Calculated properties

| Compound | Symmetry | Functional | Speed of sound (longitudinal, polycrystalline) [km/s] | Isotropic aggregate V$_{S}$ [km/s] | Elastic-constant Debye temperature T$_{D}$ [K] |
|---|---|---|---|---|---|
| PbNbO3 | Pm-3m | PET-OMAD-S (machine-learned potential) | 5.381 | 2.558 | 362.1 |